DFT results

| Compound | Case | Functional | Remark | Result |
|---|---|---|---|---|
| the reaction AlH3* → AlH2* + H* on Ru(0001) | - | r²SCAN+rVV10//rev-vdW-DF2 | the same calculation in rev-vdW-DF2 missed its lab check | E$_a$ from the adsorbed reactant 0.09 eV; transition-state energy referenced to the vapor-phase reactant -4.07 eV |
| SiCl$_2$* decomposition to SiCl* + Cl* over Ni/Si-terminated NiSi(111) with 13.0 atoms/nm² of predeposited silicon | simulation cell of 1.16 nm² in the surface plane | rev-vdW-DF2 | this method missed its lab check on clean surfaces' barriers | E$_a$ from the adsorbed reactant 0.59 eV; reverse activation energy relative to the separately adsorbed products 0.80 eV; transition-state energy referenced to the vapor-phase reactant -1.50 eV; coverage-induced shift of the transition-state energy from its clean-surface value, both relative to the gas phase 0.54 eV |
| the reaction CH3CH2I* → CH2CH2I* + H* on Cu(111) | - | RPBE//rev-vdW-DF2 | a reactant or product has no intact minimum; the reactant is unbound in this method, so this means little | E$_a$ from the adsorbed reactant 1.67 eV |
| the reaction CH3NH2* → CH2NH2* + H* on N-terminated ε-TaN(10-11) | - | RPBE//rev-vdW-DF2 | - | E$_a$ from the adsorbed reactant 1.14 eV; transition-state energy referenced to the vapor-phase reactant -0.11 eV |
| detachment of the C(CH$_2$)CHCHCHCH ring from Rh(cyclo[C(CH$_2$)CHCHCHCH])* on Rh(211), with both the ring and Rh remaining adsorbed | - | r²SCAN+rVV10//rev-vdW-DF2 | the same calculation in rev-vdW-DF2 missed its lab check; the slab's lower magnetic state isn't used | E$_a$ from the adsorbed reactant 0.49 eV |
| dissociation of adsorbed SiH$_3$N(CH$_3$)$_2$ into adsorbed N(CH$_3$)$_2$ and SiH$_3$ on the Si-terminated C54 TiSi$_2$(111) surface | - | r²SCAN+rVV10//rev-vdW-DF2 | the same calculation in rev-vdW-DF2 missed its lab check; only an estimate, as no saddle converged | E$_a$ from the adsorbed reactant 0.40 eV; transition-state energy referenced to the vapor-phase reactant -0.70 eV |
| loss of one H atom from adsorbed CH$_2$CH to the Mo(110) surface, leaving C$_2$H$_2$* and H* | - | RPBE//rev-vdW-DF2 | the saddle is mainly another motion than the bond's breaking | E$_a$ from the adsorbed reactant 0.05 eV |
| IrO_ads → Ir_ads + O_ads on the (211) surface of iridium | - | rev-vdW-DF2 | this method missed its lab check; the barrier may be too low, as DFT didn't follow the whole path | E$_a$ from the adsorbed reactant 1.12 eV |
| decomposition of surface-bound SiF$_2$CH$_3$ to SiFCH$_3$* and F* on Ru/Si-terminated CsCl-type RuSi (110) | - | rev-vdW-DF2 | this method missed its lab check | E$_a$ from the adsorbed reactant 0.76 eV |
| reaction Ru(acac)2(CO)2* → Ru(CH3C(O)CC(CH3)O)(acac)(CO)2* + H* on Al-terminated RuAl(100) | acac: acetylacetonate | rev-vdW-DF2 | this method missed its lab check | E$_a$ from the adsorbed reactant 0.84 eV; transition-state energy referenced to the vapor-phase reactant -3.23 eV |
| splitting of chemisorbed Al(C$_2$H$_5$)$_2$F into adsorbed Al(C$_2$H$_5$)$_2$ and a fluorine adatom on Al-terminated Al$_3$Ta(110) | - | RPBE//rev-vdW-DF2 | - | E$_a$ from the adsorbed reactant 0.62 eV; transition-state energy referenced to the vapor-phase reactant -0.05 eV |
| elementary step SiClCH3* + * → SiCH3* + Cl* on Co(0001) | - | optB88-vdW//rev-vdW-DF2 | the same calculation in rev-vdW-DF2 missed its lab check | E$_a$ from the adsorbed reactant 0.07 eV |
| CHCC* → CH* + C2* on Si-terminated tetragonal MoSi$_2$(112) | - | r²SCAN+rVV10//rev-vdW-DF2 | the same calculation in rev-vdW-DF2 missed its lab check; the surface itself rearranges; a much lower path may exist | E$_a$ from the adsorbed reactant 2.21 eV |
| BO* dissociation to B* and O* on the Si-terminated CoSi$_2$(111) surface | - | r²SCAN+rVV10//rev-vdW-DF2 | the same calculation in rev-vdW-DF2 missed its lab check; only an estimate, as no saddle converged | E$_a$ from the adsorbed reactant 1.77 eV |
| dissociation of adsorbed MoO(NH)Cl$_3$ into adsorbed MoO(NH)Cl$_2$ and Cl on Mo/N-terminated β-Mo$_2$N(001) | - | optB88-vdW//rev-vdW-DF2 | the same calculation in rev-vdW-DF2 missed its lab check | E$_a$ from the adsorbed reactant 0.06 eV |
| SiI$_3$N(C(CH$_3$)(NCH$_3$))(CH$_3$)* → SiI$_2$N(C(CH$_3$)(NCH$_3$))(CH$_3$)* + I* on the Si-terminated NiSi$_2$(111) surface | - | rev-vdW-DF2 | this method missed its lab check; a lower, chelated state may have been missed | E$_a$ from the adsorbed reactant 0.00 eV |
| cleavage of SiFN(CH$_3$)$_2$* into N(CH$_3$)$_2$* and SiF* on δ-Ni$_2$Si(100) terminated by Ni (axis convention b < a < c) | - | optB88-vdW//rev-vdW-DF2 | the same calculation in rev-vdW-DF2 missed its lab check | E$_a$ from the adsorbed reactant 1.10 eV |
| the reaction SiO* → O* + Si* on Al-terminated γ-TiAl(110) | - | r²SCAN+rVV10//rev-vdW-DF2 | the same calculation in rev-vdW-DF2 missed its lab check; the saddle has no imaginary mode on a rigid slab; the slab's lower magnetic state isn't used | E$_a$ from the adsorbed reactant 0.06 eV; transition-state energy referenced to the vapor-phase reactant -3.23 eV |
| the reaction Ni(cyclo[C(CHCH3)CHCHCHCH])(EtCp)* → Ni(EtCp)* + cyclo[C(CHCH3)CHCHCHCH]* on Ni(111) | - | rev-vdW-DF2 | this method missed its lab check | E$_a$ from the adsorbed reactant 0.38 eV |
| the reaction CCCH2CH(O)O* → CCCHCH(O)O* + H* on W(110) | - | r²SCAN+rVV10//rev-vdW-DF2 | the same calculation in rev-vdW-DF2 missed its lab check | E$_a$ from the adsorbed reactant 0.95 eV |
| CH$_3$NH$_2$* → CH$_3$* + NH$_2$* on Al-terminated θ-CuAl$_2$(001) | - | optB88-vdW//rev-vdW-DF2 | the same calculation in rev-vdW-DF2 missed its lab check | E$_a$ from the adsorbed reactant 1.90 eV; transition-state energy referenced to the vapor-phase reactant 0.76 eV |
| loss of one H atom from adsorbed NH$_3$ to the Al/Sc-terminated Al$_3$Sc(111) surface, leaving NH$_2$* and H* | - | optB88-vdW//rev-vdW-DF2 | the same calculation in rev-vdW-DF2 missed its lab check | E$_a$ from the adsorbed reactant 1.25 eV; transition-state energy referenced to the vapor-phase reactant 0.20 eV |
| splitting of chemisorbed SiCl$_2$ into adsorbed SiCl and a chlorine adatom on Si-terminated Mo$_3$Si(110) | - | r²SCAN+rVV10//rev-vdW-DF2 | the same calculation in rev-vdW-DF2 missed its lab check | E$_a$ from the adsorbed reactant 0.46 eV; transition-state energy referenced to the vapor-phase reactant -2.21 eV |
| loss of one Cl atom from adsorbed Hf(NH$_2$)Cl$_4$ to the Hf/N-terminated HfN(100) surface, leaving Hf(NH$_2$)Cl$_3$* and Cl* | - | optB88-vdW//rev-vdW-DF2 | the same calculation in rev-vdW-DF2 missed its lab check; the program warned about an electronic state | E$_a$ from the adsorbed reactant 0.67 eV |
| splitting of chemisorbed CH$_3$CHC into adsorbed CH$_2$CHC and a hydrogen adatom on Al-terminated Al$_3$Ti(110) | - | r²SCAN+rVV10//rev-vdW-DF2 | the same calculation in rev-vdW-DF2 missed its lab check | E$_a$ from the adsorbed reactant 1.45 eV |
| reaction HfCl* → Hf* + Cl* on Si-terminated HfSi(210) (axes b < c < a) | - | RPBE//rev-vdW-DF2 | - | E$_a$ from the adsorbed reactant 1.25 eV |
| dissociation of Al(acac)(CH$_3$)* into Al(CH$_3$)* and acac* on Al/Ir-terminated IrAl(110) | acac: acetylacetonate | r²SCAN+rVV10//rev-vdW-DF2 | the same calculation in rev-vdW-DF2 missed its lab check; the saddle has no imaginary mode on a rigid slab; the surface itself rearranges; DFT didn't follow the whole path | E$_a$ from the adsorbed reactant 1.52 eV |
| decomposition of surface-bound SiH$_3$SiH to surface-bound SiH$_3$ and SiH on silicon-terminated NbSi$_2$(10-12) | - | optB88-vdW//rev-vdW-DF2 | the same calculation in rev-vdW-DF2 missed its lab check | E$_a$ from the adsorbed reactant 0.49 eV |